Task: estimate the HSE06+D3 result for CH3F2NOS in P-1 (at a pressure of 0.5 GPa) (remark: doubtful).
Answer: hole effective mass mh* harmonically averaged over directions 5.842 mₑ

Task: estimate the r2SCAN meta-GGA result for PbHfSiO5 in C2/c (+0.75% biaxial strain in the (100) plane).
Answer: V/N 13.7 A^3/atom

Task: estimate the v2-sregTM result for TaMo2S3Se3 in Cm (under biaxial strain of +0.5% in the (001) plane).
Answer: calculated VBM–CBM gap 0.00 eV

Task: estimate the HSE06 hybrid DFT result for Ba2NiAg3Si2 in P3m1.
Answer: ΔHf -0.18 eV per atom

Q: What does DFT-LDA give for Pb3CdSSe3 in P4mm (under biaxial strain of +1% in the (001) plane)?
A: The strain energy per atom is 2.278 meV per atom and the mean in-plane stress (negative in compression) is 1.508 GPa.

Q: What does DFT (PBEsol) give for PtAgF6 in R-3 (at a pressure of 12 GPa)?
A: The V/N is 11.4 A^3/atom.

Task: estimate the PBEsol+SOC result for Ti2FeIr2CuGa2 in P-4m2 (under biaxial strain of -1% in the (001) plane).
Answer: DOS within ~0.2 eV of EF 0.530 states/eV per atom, largest single-site spin moment (m_max) 0.920 Bohr magnetons and largest magnitude of the atomic orbital moment μL 0.014 Bohr magnetons

Q: What does r2SCAN meta-GGA give for PtZn2Si in P63/mmc?
A: The ΔHf is -0.35 eV per atom.